First-principles data

r2SCAN run on bcc Mo Σ3 (112)[1-10] symmetric tilt grain boundary containing Rh solute, substituting for Mo 1.4 Å from the boundary plane, one solute atom per 0.73 nm² (remark: this method missed its lab check) finished: segregation energy from a substitutional site in bulk Mo (negative if bound) = -0.55 eV